Crystal, Case, Theory, Remark, Gallium-71 quadrupolar coupling C_Q [MHz]
amorphous InGaZnO4 of low density (4.75 g/cm³), "Ga atom (bonded to 4 O; 3.93 Å from the defect) at an O vacancy (charge +2; the missing O was bonded to 1 In, 1 Ga and 1 Zn; nearest metals In at 2.3 Å, Zn at 2.4 Å, Ga at 2.7 Å, Zn at 2.9 Å and Zn at 3.5 Å)", LAK on r²SCAN geometries, such values missed their lab check; a learned potential made the glass; includes a lasting rearrangement of the glass, -24.9